DFT results

| Compound | Space group | Functional | Remark | Formation energy per atom [eV per atom] |
|---|---|---|---|---|
| NbMoTe4 | P-3m1 | PET-OMat-S (machine-learned potential) | doubtful: it includes the strain energy of another functional's geometry | -0.35 |
| Li2SiTeO6 | R3 | MS2 | - | -1.97 |
| Pb3Cd2S5 | C2/m | DFT-HSE06 | - | -0.55 |
| Mn5Co | Cmmm | PET-OMat-S (machine-learned potential) | - | -0.04 |
| thorium copper antimonide (ThCu2Sb2) | P-3m1 | DFT-PBEsol | - | -0.38 |
| KCoAu3C6N6 | P312 | vdW-DF2 | doubtful: the run may have ended in a false, metastable or unconverged electronic or spin state | -0.07 |
| Sr2MnTaO6 | Fm-3m | DFT-r2SCAN | - | -3.06 |
| Ag2Ge4O9 | Pca2_1 | vdW-DF-cx | doubtful: it includes the strain energy of another functional's geometry | -1.28 |
| strontium nickel bismuth oxide (Sr3NiBi2O9) | P-3m1 | optB88-vdW | doubtful: it includes the strain energy of another functional's geometry | -1.93 |
| cadmium beryllium mercury sulfide (CdBe2HgS4) | I-42m | DFT (LDA) | doubtful: it includes the strain energy of another functional's geometry | -0.76 |
| Cs3Na3Sb2 | P3m1 | DFT-HSE06 | - | -0.44 |
| C8H6N2O2Se4 | P-1 | r2SCAN+D3(BJ) | - | -0.10 |
| W-Ru-Co-Cu compound W4Ru2CoCu | Amm2 | DFT-r2SCAN | - | 0.19 |
| Gd3Sn7 | Cmmm | DFT-PBEsol | - | -0.66 |
| CuCo3Ni2 | Amm2 | DFT-r2SCAN | - | 0.06 |
| Hf-Ga compound Hf3Ga2 | P4/mbm | r2SCAN+SOC | doubtful: it includes the strain energy of another functional's geometry | -0.52 |
| mercury indium gallium selenide (HgInGa4Se8) | P-42m | BEEF-vdW | - | -0.48 |
| barium scandium tantalum oxide (Ba2ScTaO6) | P4/mmm | DFT-PBEsol | - | -3.27 |
| NbMo2S3Te2Se | Cm | MACE-MPA-0 (machine-learned potential) | doubtful: it includes the strain energy of another functional's geometry | -0.64 |
| ordered Ti0.5Zr0.5N | C2/m | PET-OMat-S (machine-learned potential) | - | -1.75 |
| WNb2S2Te4 | P3m1 | DFT-r2SCAN | doubtful: it includes the strain energy of another functional's geometry | -0.49 |
| Sr2Cu2HgO2Se2 | I4/mmm | GAM | - | -0.80 |
| Sc2SnO | P63/mmc | DFT-HSE06 | doubtful: it includes the strain energy of another functional's geometry | -1.76 |
| BaSrBi2O6 | Cm | DFT-PBEsol | - | -1.88 |